Simulation summary

compound  symmetry  case  theory  remark  result  measured
θ-Al2O3  C2/m  -  LDA  -  calculated widest gap near the Fermi level 4.706 eV; calculated gap between filled and empty levels 4.706 eV  band gap 7.4 eV (θ)
CdSiP2  I-42d  Br substitutional on P, 1 of 16 replaced  PET-OMAD-S+D3(BJ) (machine-learned potential)  -  substitution energy 0.98 eV  -
SrNiSnGe2  I4mm  neutral Sn vacancy, 25-atom cell, from the pure elements  HSE06  doubtful: it includes the strain energy of another functional's geometry  formation energy 1.05 eV  -
Ca2Cu4AlGe3 (calcium copper aluminum germanide)  C222  Mn substitutional on Cu (site 3 of 3), 1 of 12 replaced  HSE06  -  substitution energy 0.63 eV  -
MgZn2SSe2  I-4m2  -  HSE06  -  formation energy -1.06 eV/atom  -
SrCuInSe3 (strontium copper indium selenide)  P21/m  neutral Cu-site vacancy, 24-atom supercell  HSE06  doubtful  net spin moment of the cell 0.000 μB; largest spin moment on one atom 0.000 μB  -
NbVGe2Sb2  P4mm  -  r2SCAN  -  lattice constant a 3.683 Å; lattice constant c 8.058 Å  -
InGaAlSb3 (indium gallium aluminum antimonide)  Pm  Zn substitutional on Al (site 2 of 2), 1 of 4 replaced  HSE06  -  substitution energy 0.68 eV  -
Pd12Zn3Bi  P4/mmm  Cu substituting for Zn (site 2 of 2), 1 in 6  r2SCAN  -  density of states within about 0.4 eV of the Fermi level 0.739 states/eV per atom  -
Ca2CuAl3  P63/mmc  -  PBEsol  -  bulk modulus 63 GPa  -
YNb2O6  C2/m  (010) surface, 3.8 Å film  HSE06  -  calculated band gap 0.00 eV  -
ZrSnSSe3  Pm  -  r2SCAN+D3(BJ)  -  hole mass (harmonic mean over directions) 0.542 m_e  -